compound; space group; case; functional; remark; result
intermetallic Ru2Al3; I4/mmm, no. 139; freestanding 1.43 nm (001) film, atomic layers: 10, termination: Al on Ru (both surfaces), as-cut outer layer spacing: 1.26 Å; r2SCAN; not checked against measurements; "excess energy with respect to bulk at 0 K 0.162 eV per atom; effective surface energy γ_eff at 0 K (excess energy per nominal area) 1.37 J/m²"
reaction SiH3N(CH3)2* → N(CH3)2* + SiH3* on Si-terminated MnP-type RhSi(011) (axes b < a < c) precovered with 3.8 N(CH3)2 per nm²; -; A = 1.58 nm²; harmonic transition-state theory on RPBE//rev-vdW-DF2; "the layer rearranges into a higher form than its reference, and a lower one may exist; any barrier to entering the layer is left out; only an estimate, as no saddle converged; may be too fast, as any rise to the separated fragments isn't counted"; log10 of the unblocked reaction probability per gas-surface encounter at 300 °C (no blocking by the layer) -23.9
decomposition of SiHCl* into SiH* and Cl* over Ni/Si-terminated NiSi(010) (lattice constants ordered b < a < c); -; -; r2SCAN+rVV10//rev-vdW-DF2; "the same calculation in rev-vdW-DF2 missed its lab check; the saddle is mainly another motion than the bond's breaking"; forward barrier E_a,fwd, referenced to the adsorbed reactant 0.57 eV
amorphous multicomponent oxide with In, Ga and Zn cations in a mole ratio of 1:4:1; -; "Ga atom (bonded to 5 O; 3.61 Å from the defect) at an O vacancy with one H 2.6 Å away (charge -1; as H on metal; the missing O was bonded to 1 In and 2 Ga; the metals nearest to the vacant site are Ga at 1.4 Å, In at 1.9 Å, Ga at 2.1 Å, Zn at 3.1 Å and Ga at 3.4 Å)"; r2SCAN; "such values missed their lab check; a learned potential made the glass; metals trap two of the electrons, and in HSE06 such forms are almost never as stable as charge +1"; "⁷¹Ga quadrupole coupling constant (C_Q) 25.5 MHz; η_Q 0.12"
4H-SiC; P63mc; B on C's site next to Be on Si's site, 4H polytype, charge 0, spin 1/2, on the hexagonal site of Si and the quasi-cubic site of C, about Cs symmetry, nucleus: Si with 4 C at 1.86 to 1.90 Å, 3.68 Å from the atom with the most spin, mean of 2 alike; PBEsol on HSE06 geometries; "this charge is never the stable one; probably depends on the cell's size"; atomic spin population (Voronoi partitioning) 0.003 electrons
Hf/N-terminated HfN(100) with adsorbed CH2CHCHCH2; -; -; optB88-vdW//rev-vdW-DF2; the same calculation in rev-vdW-DF2 missed its lab check; "adsorption energy (negative values indicate binding) -2.56 eV; ΔE_form (ref. CH4(g) and H2(g)) 2.14 eV"
MgZnO2 (Pmc21) with Al on 6.25% of the Zn sites (1.3×10²¹ cm⁻³); -; ordered alloy, periodic array of neutral dopants, at the undoped r2SCAN lattice, no spin-orbit coupling; HSE06 on r2SCAN geometries; not checked against measurements; "doping-induced valence band edge shift (aligned at the host cores) -0.040 eV; valence-band-edge spectral weight after doping 89 %; Al-projected weight of the valence-band edge 0.0 %; conduction-band shift ΔE_c relative to the undoped crystal, aligned at the host cores -0.196 eV; conduction-band-edge spectral weight after doping 100 %; Al share of the CB edge 1.2 %"
hydroxylated m-HfO2(001) slab with 7.6 bridge-bonded OH per nm² of surface; -; Si atom (bonded to 4 Cl, and to O of the surface) of intact adsorbed SiCl4, surface coverage 0.95 nm⁻²; r2SCAN ΔSCF on r2SCAN+rVV10 geometries; not checked against measurements; "ΔE_B(Si 2p3/2) relative to Si bound to 4 Cl in SiCl4(g) -1.59 eV; Si 2p3/2 XPS shift due to initial-state effects, relative to Si with 4 bonded Cl neighbors in SiCl4 vapor -0.31 eV; core-hole screening part of the Si 2p3/2 CLS relative to Si coordinated to 4 Cl in an isolated SiCl4 molecule -1.28 eV"
amorphous multicomponent oxide with In, Ga and Zn cations in a mole ratio of 3:2:1; -; "O atom (bonded to 3 In and 1 Zn; 2.29 Å from the defect) at interstitial H (charge +1; as a hydroxyl; nearest metals Zn at 2.3 Å, Ga at 2.4 Å, In at 2.6 Å, Ga at 3.0 Å and In at 3.0 Å)"; r2SCAN; "such values missed their lab check; a learned potential made the glass"; "¹⁷O quadrupole coupling constant (C_Q) 2.92 MHz; η_Q 0.72"
Hf0.5Zr0.5O2 (orthorhombic, (100) orientation) on SiO2 (amorphous); -; "Zr atom (bonded to 6 O at 1.99 to 2.79 Å and 1 Cl at 2.50 Å; bonded to the added Cl; 1.5 Å into the orthorhombic Hf0.5Zr0.5O2 from the interface) at an O vacancy with added Cl (charge +1; 0.1 Å into the amorphous SiO2 from the interface) in a stack"; r2SCAN ΔSCF on HSE06 geometries; "atoms' shifts narrowly missed their lab check; one small model of the interface; the alloy is an ordered stand-in"; chemical shift of the Zr 3d line relative to its mean in defect-free orthorhombic Hf0.5Zr0.5O2 0.36 eV
antiferrodistortive SrTiO3; -; Ir substituting for Ti (Ir_Ti), charge 0, spin 1/2, about C1 symmetry, nucleus: Ir with 6 O at 1.95 to 2.01 Å, part of the defect and with the most spin; HSE06; "transition-metal guests' couplings missed their lab check; much of the isotropic part may be the PAW potential's error; the PAW potential made test molecules' isotropic parts too large; some of the distortion may be the host's own; the orbital term is left out, and may be large; the isotropic part lacks core polarization; in a test radical the isotropic part was over 25% off the all-electron value"; "principal value of A(¹⁹³Ir) with the smallest absolute value -59.2 MHz; ¹⁹³Ir A-tensor principal component (middle by magnitude) -59.4 MHz; principal ¹⁹³Ir hyperfine coupling constant (largest in magnitude) -125 MHz"
intermediate of OH⁻-mediated Si-N bond scission in SiF3-N(SiH3)2 (silicon nitride cluster model) in aqueous solution; -; "2 further explicit waters, etchant at 1 mol/L, associative path; at this point: adduct"; B3LYP-D4/C-PCM; -; "length of the Si–N bond to the leaving group 1.753 angstrom; new Si–O bond length 1.656 angstrom; ∠(new bond, bond to LG) 124 degrees"
GaF3(01-12) at its fivefold site; -; reaction Ga* + F* + SiH4(g) → GaH* + SiH3F(g) at a top Ga atom (originally bonded to 5 F), 2.01 nm² cell; r2SCAN+rVV10; "not checked against measurements; a state may be metastable"; reaction energy of ligand uptake 0.22 eV
interstitial H in amorphous Ga2O3; -; 180-atom sample no. 4; HSE06 (relaxed in HSE06) + transition-state theory with r2SCAN prefactors; "a learned potential made the glass; the activation energy is too high, to judge by measurements"; "log10 D_eff [cm²/s] (T = 100 °C, E_F = CBM, trapping at q = -1) -20.5; log10 D_eff [cm²/s] (T = 200 °C, E_F = CBM, trapping at q = -1) -16.4; log10 D_eff [cm²/s] (T = 300 °C, E_F = CBM, trapping at q = -1) -13.7"
single arsenic vacancy near the interface of fully strained In0.5Ga0.5As on (001)-oriented InP; -; 6.6 Å from interface 1 on the In0.5Ga0.5As side, at a site with 2 Ga and 2 In nearest neighbours; HSE06; "one site in one model; one charge is only metastable; the defect moves or rebonds away from this site; not converged with the cell's size; this method missed its lab check"; "(-2/-3) charge transition level above the VBM of InP 1.44 eV; E_CBM(InP) − ε(-2/-3) -0.12 eV"
a-GaZnO (Ga:Zn = 5:1); -; "Ga atom (bonded to 4 O; 3.59 Å from the defect) at an O vacancy (charge 0; the missing O was bonded to 2 Ga and 1 Zn; nearest metals Ga at 1.4 Å, Ga at 1.6 Å, Zn at 2.3 Å, Ga at 2.8 Å and Ga at 3.2 Å)"; r2SCAN; "not checked against measurements; a learned potential made the glass; with the core hole its sign may differ"; "Ga 1s binding energy shift in the initial-state approximation, relative to the Ga mean in the pristine film -0.16 eV; initial-state ΔBE(Ga 1s) vs. the same atom without the defect -0.14 eV"